Calculated properties

With r²SCAN+rVV10, we obtain for HgTl4Te3 (I4/mcm, tetragonal) a ρ_calc of 9.54 g/cm^3, a cohesive energy of the solid of 2.48 eV per atom and a total DOS at the Fermi energy of 0.25 per eV per atom.

With r²SCAN+rVV10, we obtain for ScInTeSe (R3m) a net spin moment of 0.00 Bohr magnetons per atom.